First-principles data

Task: estimate the r²SCAN result for a neutral O vacancy in Ta7V3O20 [Cmmm].
Answer: net moment change per monovacancy (ΔM<sub>vac</sub>) 2 Bohr magnetons

Q: What does r²SCAN give for a neutral O vacancy in Tl2Ir2O7 [Fd-3m]?
A: The net moment change per monovacancy (ΔM<sub>vac</sub>) is -2.93 Bohr magnetons.

Q: What does r2SCAN+rVV10 give for a neutral tellurium vacancy (V<sub>Te</sub>) in Y<sub>3</sub>GeTe<sub>2</sub> [Immm, #71]?
A: The net moment change per monovacancy (ΔM<sub>vac</sub>) is 0.00 Bohr magnetons.

Task: estimate the r²SCAN result for a neutral aluminum vacancy (V<sub>Al</sub>) in Zr<sub>2</sub>Al<sub>4</sub>C<sub>5</sub> [R-3m, #166].
Answer: net moment change per monovacancy (ΔM<sub>vac</sub>) 0.00 Bohr magnetons

Task: estimate the r²SCAN result for a neutral sulfur vacancy (V<sub>S</sub>) in Sr<sub>10</sub>As<sub>2</sub>S<sub>7</sub> [P2<sub>1</sub>/c, #14].
Answer: net moment change per monovacancy (ΔM<sub>vac</sub>) 0.00 Bohr magnetons

Task: estimate the r²SCAN result for a neutral N vacancy in MnCrN2 [P4/mmm].
Answer: net moment change per monovacancy (ΔM<sub>vac</sub>) 0.05 Bohr magnetons

Q: What does r²SCAN give for a neutral oxygen vacancy (V<sub>O</sub>) in Nd<sub>7</sub>ThRu<sub>8</sub>O<sub>24</sub> [Pm, #6] (remark: 4f moments left out)?
A: The net moment change per monovacancy (ΔM<sub>vac</sub>) is 0.30 Bohr magnetons.

Task: estimate the r2SCAN+U result for a neutral oxygen vacancy (V<sub>O</sub>) in W(AsO<sub>3</sub>)(AsO<sub>4</sub>) [P2<sub>1</sub>3, #198].
Answer: net moment change per monovacancy (ΔM<sub>vac</sub>) 0.00 Bohr magnetons

Task: estimate the r²SCAN result for a neutral oxygen vacancy (V<sub>O</sub>) in LaSiAsO<sub>6</sub> [P312, #149].
Answer: net moment change per monovacancy (ΔM<sub>vac</sub>) 0.00 Bohr magnetons

Task: estimate the r2SCAN+U result for a neutral molybdenum vacancy (V<sub>Mo</sub>) in Mo<sub>3</sub>(P<sub>2</sub>O<sub>7</sub>)<sub>2</sub> [P-1, #2].
Answer: net moment change per monovacancy (ΔM<sub>vac</sub>) 2 Bohr magnetons

Q: What does r²SCAN give for a neutral Sc vacancy in Sc9Hf8Co15 [Fm-3m]?
A: The net moment change per monovacancy (ΔM<sub>vac</sub>) is -2.31 Bohr magnetons.

Q: What does r²SCAN give for a neutral cobalt vacancy (V<sub>Co</sub>) in Mn<sub>4</sub>Co<sub>4</sub>Ni<sub>4</sub>GeSi<sub>3</sub> [P-43m, #215]?
A: The net moment change per monovacancy (ΔM<sub>vac</sub>) is -1.96 Bohr magnetons.

Q: What does r2SCAN+rVV10 give for a neutral Ag vacancy in Cs12Ag6BiTa5Te24 [F222]?
A: The net moment change per monovacancy (ΔM<sub>vac</sub>) is 1 Bohr magnetons.

Task: estimate the r²SCAN result for a neutral nitrogen vacancy (V<sub>N</sub>) in CeAl<sub>2</sub>N<sub>3</sub> [Cmc2<sub>1</sub>, #36].
Answer: net moment change per monovacancy (ΔM<sub>vac</sub>) 0.08 Bohr magnetons

Task: estimate the r²SCAN result for a neutral gallium vacancy (V<sub>Ga</sub>) in calcite-type gallium borate [R-3c, #167].
Answer: net moment change per monovacancy (ΔM<sub>vac</sub>) 3 Bohr magnetons

Task: estimate the r²SCAN result for a neutral nitrogen vacancy (V<sub>N</sub>) in Ti<sub>18</sub>Mo<sub>6</sub>N<sub>23</sub> [Pmmm, #47].
Answer: net moment change per monovacancy (ΔM<sub>vac</sub>) 0.00 Bohr magnetons

Q: What does r2SCAN+rVV10 give for a neutral yttrium vacancy (V<sub>Y</sub>) in Y<sub>2</sub>BeTe<sub>4</sub> [Pnma, #62]?
A: The net moment change per monovacancy (ΔM<sub>vac</sub>) is 1.52 Bohr magnetons.

Task: estimate the r2SCAN+rVV10 result for a neutral zinc vacancy (V<sub>Zn</sub>) in ordered Mg<sub>0.8</sub>Zn<sub>0.2</sub>Se [R3m, #160].
Answer: net moment change per monovacancy (ΔM<sub>vac</sub>) 0.00 Bohr magnetons

Task: estimate the r²SCAN result for a neutral zinc vacancy (V<sub>Zn</sub>) in CaIrZn [Cmcm, #63].
Answer: net moment change per monovacancy (ΔM<sub>vac</sub>) 0.00 Bohr magnetons

Q: What does r²SCAN give for a neutral sulfur vacancy (V<sub>S</sub>) in SrMnHf<sub>2</sub>S<sub>6</sub> [C2/m, #12]?
A: The net moment change per monovacancy (ΔM<sub>vac</sub>) is 0.25 Bohr magnetons.

Q: What does r²SCAN give for a neutral nitrogen vacancy (V<sub>N</sub>) in MnZr<sub>4</sub>N<sub>5</sub> [I4/m, #87]?
A: The net moment change per monovacancy (ΔM<sub>vac</sub>) is 0.00 Bohr magnetons.

Task: estimate the r²SCAN result for a neutral oxygen vacancy (V<sub>O</sub>) in lanthanum(III) molybdate (La<sub>2</sub>Mo<sub>3</sub>O<sub>12</sub>) [C2/c, #15].
Answer: net moment change per monovacancy (ΔM<sub>vac</sub>) 0.00 Bohr magnetons

Task: estimate the r2SCAN+U result for a neutral oxygen vacancy (V<sub>O</sub>) in cobalt(II) orthosilicate (Co<sub>2</sub>SiO<sub>4</sub>) [Fd-3m, #227].
Answer: net moment change per monovacancy (ΔM<sub>vac</sub>) 0.00 Bohr magnetons

Task: estimate the r2SCAN+rVV10 result for a neutral erbium vacancy (V<sub>Er</sub>) in Er<sub>2</sub>RhSi<sub>3</sub> [Fddd, #70] (remark: 4f moments left out).
Answer: net moment change per monovacancy (ΔM<sub>vac</sub>) 0.00 Bohr magnetons